Calculated properties

crystal  symmetry  method  result
YMg14Cu  P-6m2  r2SCAN meta-GGA  unscreened plasma frequency 4.24 eV; √⟨v_F²⟩ 5.88 ×10⁵ m/s; bulk resistivity × electron mean free path 17.7 ×10⁻¹⁶ Ω m²; lowest free-carrier plasma energy 2.56 eV; ωp,max 4.87 eV; resistivity–mean free path product along the best axis 13.8 ×10⁻¹⁶ Ω m²
Pt3Au  Pm-3m  r2SCAN meta-GGA  unscreened plasma frequency 6.89 eV; √⟨v_F²⟩ 5.58 ×10⁵ m/s; bulk resistivity × electron mean free path 6.45 ×10⁻¹⁶ Ω m²
HfTaMo  No. 107  r2SCAN meta-GGA  unscreened plasma frequency 5.18 eV; √⟨v_F²⟩ 3.89 ×10⁵ m/s; bulk resistivity × electron mean free path 7.93 ×10⁻¹⁶ Ω m²; lowest free-carrier plasma energy 3.68 eV; ωp,max 5.78 eV; resistivity–mean free path product along the best axis 6.34 ×10⁻¹⁶ Ω m²
Zr2IrGe2  No. 12  r2SCAN meta-GGA  unscreened plasma frequency 3.17 eV; √⟨v_F²⟩ 3.70 ×10⁵ m/s; bulk resistivity × electron mean free path 20.2 ×10⁻¹⁶ Ω m²; lowest free-carrier plasma energy 2.38 eV; ωp,max 3.55 eV; resistivity–mean free path product along the best axis 15.4 ×10⁻¹⁶ Ω m²
Y3Cu4Sn2Si2  Immm  r2SCAN meta-GGA  unscreened plasma frequency 2.99 eV; √⟨v_F²⟩ 5.50 ×10⁵ m/s; bulk resistivity × electron mean free path 32.9 ×10⁻¹⁶ Ω m²; lowest free-carrier plasma energy 2.29 eV; ωp,max 3.96 eV; resistivity–mean free path product along the best axis 20.3 ×10⁻¹⁶ Ω m²
Pd8AgTe2  Cm  r2SCAN meta-GGA  unscreened plasma frequency 3.56 eV; √⟨v_F²⟩ 4.01 ×10⁵ m/s; bulk resistivity × electron mean free path 16.3 ×10⁻¹⁶ Ω m²; lowest free-carrier plasma energy 2.65 eV; ωp,max 4.27 eV; resistivity–mean free path product along the best axis 11.8 ×10⁻¹⁶ Ω m²
Mn3Co  I4/mmm  r2SCAN meta-GGA  unscreened plasma frequency 2.95 eV; √⟨v_F²⟩ 3.20 ×10⁵ m/s; bulk resistivity × electron mean free path 19.2 ×10⁻¹⁶ Ω m²; lowest free-carrier plasma energy 2.05 eV; ωp,max 3.31 eV; resistivity–mean free path product along the best axis 15.5 ×10⁻¹⁶ Ω m²
LaPt2InSi  P4/nmm  r2SCAN meta-GGA  unscreened plasma frequency 4.86 eV; √⟨v_F²⟩ 5.50 ×10⁵ m/s; bulk resistivity × electron mean free path 12.2 ×10⁻¹⁶ Ω m²; lowest free-carrier plasma energy 4.09 eV; ωp,max 5.20 eV; resistivity–mean free path product along the best axis 10.6 ×10⁻¹⁶ Ω m²
Ag2Ga3  No. 164  r2SCAN meta-GGA  unscreened plasma frequency 7.92 eV; √⟨v_F²⟩ 11.7 ×10⁵ m/s; bulk resistivity × electron mean free path 9.45 ×10⁻¹⁶ Ω m²; lowest free-carrier plasma energy 7.75 eV; ωp,max 8.25 eV; resistivity–mean free path product along the best axis 8.65 ×10⁻¹⁶ Ω m²
VNi12Al3  No. 123  r2SCAN meta-GGA  unscreened plasma frequency 2.25 eV; √⟨v_F²⟩ 2.03 ×10⁵ m/s; bulk resistivity × electron mean free path 23.7 ×10⁻¹⁶ Ω m²; lowest free-carrier plasma energy 1.73 eV; ωp,max 2.47 eV; resistivity–mean free path product along the best axis 19.7 ×10⁻¹⁶ Ω m²
La6GeSb5  No. 12  r²SCAN+rVV10  unscreened plasma frequency 2.48 eV; √⟨v_F²⟩ 3.80 ×10⁵ m/s; bulk resistivity × electron mean free path 33.0 ×10⁻¹⁶ Ω m²; lowest free-carrier plasma energy 2.43 eV; ωp,max 2.55 eV; resistivity–mean free path product along the best axis 31.0 ×10⁻¹⁶ Ω m²
Hf2Co2Ir  P4/mbm  r2SCAN meta-GGA  unscreened plasma frequency 3.35 eV; √⟨v_F²⟩ 3.01 ×10⁵ m/s; bulk resistivity × electron mean free path 14.6 ×10⁻¹⁶ Ω m²; lowest free-carrier plasma energy 2.84 eV; ωp,max 4.18 eV; resistivity–mean free path product along the best axis 11.1 ×10⁻¹⁶ Ω m²